DFT results

[DFT-r2SCAN] gadolinium bismuth oxide GdBiO4 (No. 14), (001) slab, 7.7 Å film: theoretical band gap = 0.93 eV
[DFT-r2SCAN] intermetallic AgCu4Sn (No. 216), neutral Vac_Cu center, 24-atom cell: density of states within about 0.4 eV of the Fermi energy = 0.367 states/eV per atom
[vdW-DF] LuFeNO (P4/mmm), (110) surface, 9.2 Å film: density of states within about 0.2 eV of the Fermi energy = 0.532 states/eV per atom, spin polarization near EF = -72.49 %, maximum site-projected spin moment = 3.420 μ_B
[DFT-r2SCAN] cobalt palladium silicide CoPd3Si4 (No. 6), Ni_Co center, 1 in 4: energy of substitution = -0.03 eV
[DFT-HSE06] intermetallic BaPd2Ag4 (No. 139): density of states within about 0.4 eV of the Fermi energy = 0.238 states/eV per atom
[DFT-r2SCAN] K3Ag3SbAs (R3m): shear modulus (VRH average) = 10.85 GPa, Hill Young's modulus EH = 28.26 GPa, energy of mixing ΔE_mix (reference states: K3Ag3Sb2 and K3Ag3As2, both in space group R-3m) = 4.172 meV per atom, ν (Hill average) = 0.303, isotropic aggregate VP = 2.918 km/s, polycrystalline shear wave velocity = 1.552 km/s
[DFT (LDA)] sodium scandium lead oxide NaScPb2O6 (No. 146), Bi_Pb center (site 1 of 2), 1 in 6: theoretical largest energy gap near the Fermi level = 0.758 eV, theoretical energy gap between occupied and unoccupied states = 0.000 eV
[DFT-PBEsol] MgCd2Zn3Se6 (Cm), neutral O interstitial, 36-atom cell, from the pure elements: E_f = -0.42 eV
[vdW-DF-cx] PtTeCl2 (P-1), sheet, 1 layer: theoretical min. direct gap = 1.506 eV
[DFT-r2SCAN] lanthanum nickel silicide LaNi4Si2 (No. 140), (101) slab, 10.3 Å film: average distance from each atom to its closest neighbor = 2.344 Å, z_max − z_min of the slab's atomic positions = 9.617 Å, smallest interatomic separation = 2.249 Å
[BLYP] Pd3AuZn (C2/c): density of states within about 0.2 eV of the Fermi energy = 0.410 states/eV per atom
[DFT-HSE06] ordered Mg0.5Zn0.5S0.625Se0.375 (No. 156), P_Se center (site 3 of 3), 1 in 9 (remark: doubtful: a hybrid seldom loses a moment, so this one has probably kept a false state from its start): theoretical largest energy gap near the Fermi level = 2.424 eV, theoretical energy gap between occupied and unoccupied states = 0.000 eV, net μ_spin per cell = 0.000 μ_B, maximum site-projected spin moment = 0.000 μ_B
[DFT-r2SCAN] Co3NiAs3S5 (No. 146), Cu_Co center, 1 in 6: energy of substitution = 0.77 eV
[DFT-PBEsol] indium cobalt titanium sulfide InCoTiS3 (No. 11): density of states within about 0.4 eV of the Fermi energy = 0.531 states/eV per atom, spin polarization near EF = -10.54 %, maximum site-projected spin moment = 0.638 μ_B
[r2SCAN+D3(BJ)-ATM] intermetallic CaLaYAg (No. 99): volume = 30.8 Å³ per atom
[r2SCAN+SOC] intermetallic Pt4AuSn (No. 11), Ag_Pt center (next to 1 Au, 10 Pt and 1 Sn), 1 in 16 (remark: doubtful: it includes the strain energy of another functional's geometry): energy of substitution = -0.01 eV